Calculated properties

hybrid DFT (HSE06) predicts that CsNbS$_3$ [P6$_3$mc, no. 186] has a calculated energy band gap of 1.1 eV.